DFT results

Within DFT-r2SCAN, C interstitial near the nitrided SiO2/4H-SiC interface on the polar faces (5.6 Å into the amorphous SiO2 from interface 2, the C face, (000-1), of 4H-SiC against nitrided SiO2, bonded to 2 O + 1 Si at charge +2, bonded to 1 O + 2 Si at charge -2) (remark: one site in one model; a metastable level in HSE06; not converged with the cell's size; the same calculation in HSE06 missed its lab check) is found to have a thermodynamic transition level ε(+2/+1) relative to the 4H-SiC valence band maximum of 0.68 eV.